First-principles data

1. the first intermediate in the aqueous cleavage of the V-O bond of VO(OH)2-OVO(OH)2 (a cluster model of V2O5) by HCl, 3 further explicit waters, etchant at 1 mol/L, its parts already together, a path on which the metal first binds the new group; at this point: with the bond whole and a new group other than water on the metal: B3LYP-D4/C-PCM V–O distance to the leaving group 1.798 angstrom, interatomic distance between V and Cl in the new bond 2.230 angstrom, ∠(new bond, bond to LG) 110 °